Computed values

r2SCAN on HSE06 geometries gives an iron–nitrogen defect pair (Fe(Ga)–Nᵢ) in GaN (charge +2, spin 2, about C1 symmetry, nucleus: Ga with 4 N at 1.93 to 1.97 Å, 3.19 Å from the atom with the most spin) (remark: may be spin-contaminated; the isotropic part lacks core polarization; in a test radical the isotropic part was over 25% off the all-electron value) a Fermi contact term for ⁶⁹Ga of 9.84 MHz and a ⁶⁹Ga anisotropic hyperfine parameter b (A∥ = a + 2b) of 1.25 MHz.